Within r²SCAN, TiFeSi (space group #38) (remark: metallic, and in good metals electrons carry most of the heat) is found to have a bulk/shear modulus ratio of 1.59, a speed of longitudinal sound waves of 7.25 km s⁻¹, a transverse elastic wave velocity vt of 4.24 km s⁻¹, an average sound velocity of 4.70 km s⁻¹, a characteristic Debye temperature Θ of 593 K and an amorphous limit of the lattice thermal conductivity of 1.6 W m⁻¹ K⁻¹.
Within r²SCAN, FePd2Au2 (space group #139) (remark: metallic, and in good metals electrons carry most of the heat) is found to have a bulk/shear modulus ratio of 4.10, a speed of longitudinal sound waves of 3.94 km s⁻¹, a transverse elastic wave velocity vt of 1.69 km s⁻¹, an average sound velocity of 1.91 km s⁻¹, a characteristic Debye temperature Θ of 227 K and an amorphous limit of the lattice thermal conductivity of 0.65 W m⁻¹ K⁻¹.